MoSiZr (#189) / MACE-MPA-0 (machine-learned potential) / lowest optical phonon at the zone centre (negative if imaginary) 124.5 cm⁻¹
wurtzite CdS (P63mc), -0.75% uniaxial strain along [1-100] / PET-OMAD-S (machine-learned potential) / lowest optical phonon at the zone centre (negative if imaginary) 41.22 cm⁻¹
Rh3Sn (#139), -2% biaxial strain in the (100) plane / SevenNet-l3i5 (machine-learned potential) / lowest optical phonon at the zone centre (negative if imaginary) 102.1 cm⁻¹
Mg4SSeTe2 (#156) / DFT-PBEsol / lowest optical phonon at the zone centre (negative if imaginary) 28.66 cm⁻¹
MoNb3W4 (#8), -0.75% biaxial strain in the (001) plane / DFT-r2SCAN / lowest optical phonon at the zone centre (negative if imaginary) 147.0 cm⁻¹
BaCa2SeO6 (R-3), -2% biaxial strain in the (0001) plane / DFT-r2SCAN / lowest optical phonon at the zone centre (negative if imaginary) 92.31 cm⁻¹ / mean electronic relative permittivity 3.567 / long-wavelength refractive index (mean over directions) 1.889 / birefringence (extraordinary less ordinary index) -0.012
Mo3Pd2V3 (#155) / DFT-HSE06 / lowest optical phonon at the zone centre (negative if imaginary) 104.9 cm⁻¹
CN4Ti5 (#187) / MACE-MPA-0 (machine-learned potential) / lowest optical phonon at the zone centre (negative if imaginary) 68.74 cm⁻¹